{"formula": "single Ta adatom at a type-A step edge (square microfacet) of Ir(111)", "xc": "PBEsol", "energy at the step's foot relative to the terrace [eV]": -1.601}